Simulation summary

[DFT (r2SCAN)] substitutional S on an Mo site at the coincidence interface between tetragonal MoSi₂(110) and Ru(0001), most favourable solute site, one atom per 1.24 nm² of interface, 7:19 surface-cell matching, twisted by 4.2°, Ru lattice strained 1.6% and 1.3% (remark: an idealized interface, with no sites tried inside the Ru): shortest S-Si distance from the solute = 2.21 Å, shortest S-Ru distance from the solute = 2.53 Å, shortest S-Mo distance from the solute = 2.62 Å, Bader charge of the S solute = -1.30 e, Voronoi volume of the S solute = 14.9 Å³